{"compound": "O-vacancy defect near the SiO₂/Si(001) interface, structure 2", "system": "1.4 Å into the Si from interface 1, total charge 0, reaction: Si-Si + H2 → Si-H + H-Si", "method": "r2SCAN + harmonic transition-state theory", "remark": "one path at one site in one model; may include a change elsewhere in the stack; the reactants have a lower arrangement; only H's modes are counted; no tunnelling; not checked against measurements", "factor by which the forward reaction is faster with hydrogen than with deuterium at 125 °C": 2.9, "factor by which the forward reaction is faster with hydrogen than with deuterium at 400 °C": 2.4}